First-principles data

We ran MACE-MPA-0 (machine-learned potential) on CaScZn2Ge2 (P-3m1) and found that its ΔEf is -0.5 eV per atom. When Ti3Ru (Fm-3m) (P = 5 GPa) is calculated with PET-OMat-S (machine-learned potential), the volume per atom is 15 Å³ per atom. We ran DFT (PBEsol) on CrPd2Zn6 (C2/m) and found that its volume per atom is 14 Å³ per atom. When TaNbNi (P4/nmm) is calculated with DFT (PBEsol) (remark: without LO-TO splitting), the ω_max(Γ) is 249 cm-1.